Calculated properties

Formula & Space group & System & Functional & Remark & Result \\
\hline
orthorhombic Fe$_{3}$Al$_{2}$ & Fdd2 & (100) facet, 4.3 Å slab & DFT (r2SCAN) & doubtful: the cell's symmetry or starting geometry may have kept it from a lower structure & density of states N(E) averaged over approximately E$_{F}$ ± 0.2 eV 0.857 states/eV per atom; spin polarization around the Fermi energy -44.27 %; largest atomic spin magnetic moment 2.780 μB \\
monoclinic WAlO$_{4}$ & C2/m & substitutional Co impurity at the Al site, 12.5% Co-doped & WC & doubtful: the cells may differ in a second way, such as a distortion that only some of them made, so their differences needn't come from the stated change & calculated largest energy gap near the Fermi level 0.768 eV; calculated energy gap between occupied and unoccupied states 0.768 eV \\
C40 TaGe$_{2}$ & - & (0001) facet, 11.2 Å slab & DFT-PBEsol & - & density of states N(E) averaged over approximately E$_{F}$ ± 0.2 eV 0.662 states/eV per atom \\
hexagonal Be$_{2}$Hf & P6/mmm & (11$\bar{2}$0) facet, 3.8 Å slab & SCAN+rVV10 & - & density of states N(E) averaged over approximately E$_{F}$ ± 0.2 eV 1.066 states/eV per atom \\
NbCrN & P4/nmm & (110) surface, 6.4 Å film & optB88-vdW & doubtful: it includes the strain energy of another functional's geometry & surface energy σ 2.4 J/m² \\
Ti5IrGa2 & I4/mmm & Al substituting for Ga, 25% Al & DFT-PBEsol & - & density of states N(E) averaged over approximately E$_{F}$ ± 0.4 eV 0.826 states/eV per atom \\
CrFe4Rh & F-43m & Au substituting for Rh, 1 in 4 & DFT (r2SCAN) & - & density of states N(E) averaged over approximately E$_{F}$ ± 0.4 eV 0.820 states/eV per atom; spin polarization around the Fermi energy 13.11 %; largest atomic spin magnetic moment 3.409 μB \\
orthorhombic Ti$_{2}$TaAl$_{3}$ & Cmmm & - & DFT-PBEsol & - & heat of formation -0.4 eV atom⁻¹ \\